Computed values

We ran scalar-relativistic CCSD(T) on the isolated neutral Zr–Sn diatomic system (spin treatment: unrestricted, state: lowest found) (remark: unlike r2SCAN's) and found that its net number of unpaired spins (2.2 Å apart) is 0.00 and its net number of unpaired spins (2.4 Å apart) is 2. We ran r2SCAN on t-phase ZrO<sub>2</sub> (P42/nmc) doped with 12.5% La (cation-site basis) and 6.25% F (anion-site basis) (stress-free, Zr<sub>28</sub>La<sub>4</sub>O<sub>60</sub>F<sub>4</sub> SQS supercell, one configuration) (remark: the same calculation in r2SCAN+rVV10 missed its lab check; the tetragonal cell is distorted, and is tetragonal only on average) and found that its energy relative to the polar Pca21 phase is 12.4 meV per formula unit. We ran DLPNO-CCSD(T)/CBS//B3LYP-D4 plus ωB97M-V/SMD solvation on the aqueous cleavage of the Si-N bond of Si(NH2)2F-NHSiH3 (a cluster model of silicon nitride) by H3PO4 (3 further explicit waters, etchant at 1 mol/L, associative path) (remark: this method missed its lab check) and found that its Gibbs energy of the reactant complex relative to the separated reactants (25 °C) is 13.3 kJ/mol, its Gibbs energy of the first transition state relative to the separated reactants (Si-O forms, 25 °C) is 16.4 kJ/mol, its Gibbs energy of the first intermediate relative to the separated reactants (adduct, 25 °C) is -32.2 kJ/mol, its Gibbs energy of the second transition state relative to the separated reactants (2 H transfers, 25 °C) is -9.1 kJ/mol, its Gibbs energy of the second intermediate relative to the separated reactants (adduct, 25 °C) is -52.8 kJ/mol and its Gibbs energy of the third transition state relative to the separated reactants (Si-O forms, 25 °C) is -23.7 kJ/mol. We ran ωB97X-D3(BJ) on MoO<sub>2</sub>F<sub>2</sub> + HCHO → Mo(HCOO)(OH)F<sub>2</sub> (addition, gas phase) and found that its transition-state entropy at 298 K and 1 bar (relative to the separated reactants, triplet path, step 2 of 2) is -140.9 J/(mol K) and its zero-point contribution to the transition-state enthalpy (relative to the separated reactants, triplet path, step 2 of 2) is -7.6 kJ/mol. We ran transition-state theory on r²SCAN+rVV10 on one NH3 molecule in porous OSG (SiCOH) network of composition Si<sub>27</sub>C<sub>18</sub>O<sub>45</sub>H<sub>54</sub> with three Si atoms for every two methyl groups (at the limiting aperture of a single model cell, centered 2.65 Å from the closest atom of the undeformed glass, with a nearest contact of 2.60 Å from diffusant N to network H) (remark: not checked against measurements; the glass is a bond-switching model; uncertain by an order of magnitude or more; a real film may be far more permeable) and found that its log10 of the permeability in mol/(m s Pa) (that cell's, dilute gas, 25 °C) is -10.8, its log10 of the permeability in mol/(m s Pa) (that cell's, dilute gas, 200 °C) is -11.8 and its log10 of the permeability in mol/(m s Pa) (that cell's, dilute gas, 400 °C) is -12.2. We ran PBEsol on a ruthenium adatom on the (11-21) face of hcp ruthenium (unreconstructed surface) (remark: not checked against measurements; this ideal face wouldn't be stable in equilibrium) and found that its formation energy (against the bulk) is 0.12 eV. When thermal atomic layer deposition of Rh on Rh(111) from Rh(acac)(CO)<sub>2</sub> and B<sub>2</sub>H<sub>6</sub>, with the metal precursor dosed first (doses: 10 Pa for 2 s then 100 Pa for 10 s, with 5 s purges, acac: acetylacetonate) is calculated with a mean-field microkinetic model on rev-vdW-DF2 (worse than guessing on published processes) (remark: this model missed its lab check; the model has no sink for the precursor's carbon, so any that stays limits growth; saturation is unsure, as dense layers rebuild the surface; no growth of Rh, with solid B13C2 favoured; that may be false, as this functional puts deposition too far uphill; not yet steady), the net Rh growth per cycle (100 °C) is 0.013 atoms/nm². When the gas-phase electron-impact dissociative ionization RuF2(NH2) + e⁻ → NH2⁺ + RuF2 + 2e⁻ is calculated with r²SCAN-D4//ωB97X-D3(BJ) (remark: not checked against measurements; a ground state's spin is unsure), the thermochemical threshold energy at 0 K is 13.24 eV. We ran r²SCAN+rVV10 on non-polar orthorhombic (Pbcn) HfO2 with Al on 12.5% of the cation sites and compensating vacancies on 3.12% of the O sites, with the dopants filling adjacent cation planes in turn, normal to the polar phase's c axis (Hf<sub>28</sub>Al<sub>4</sub>O<sub>62</sub> supercell, cell shape and volume relaxed to zero stress) and found that its mean Bader charge of Al is 2.59 e, its mean Bader charge of Hf is 2.73 e and its mean Bader charge of O is -1.40 e. When the reaction HfCp2Me2 → Hf(C5H5)2Me* + Me* (HfCp2Me2 = bis(cyclopentadienyl)dimethylhafnium) at a full inhibitor layer of butanal (bound by butanal → C4H7O* + ½ H2; 4.0 per nm²) on bare W(110) (1.48 nm² cell, gas at 10 Pa) is calculated with transition-state theory on r²SCAN+rVV10 (remark: not checked against measurements; a product has no bond to the surface, and might desorb; from a constrained structure, not a true saddle; other bonds change too; the inhibitors move aside, over an unknown barrier; the top may be a constrained point on the way into the layer; with estimated vibrations), the log10 of the reverse rate constant in s⁻¹ (250 °C) is -5.4. We ran rev-vdW-DF2 on adsorbed CHCHCHCHCCHCHCH on Al-terminated θ-CuAl<sub>2</sub>(001) (remark: this method missed its lab check) and found that its formation energy (against CH4(g) and H2(g)) is 8.75 eV. We ran HSE06 on boron on the gallium site (B<sub>Ga</sub>) in alpha-Ga<sub>2</sub>O<sub>3</sub> (space group R-3c) (charge q = 0, with off-site relaxation of B) and found that its distance from B to O (the 3 nearest O among the neighbors of B and of its starting site) is 1.41 Å, its stretching force constant between B and O (the 3 nearest O among the neighbors of B and of its starting site) is 17.9 eV/Å², its distance from B to O (the 4th to 6th nearest O among the neighbors of B and of its starting site) is 2.87 Å and its stretching force constant between B and O (the 4th to 6th nearest O among the neighbors of B and of its starting site) is -1.0 eV/Å².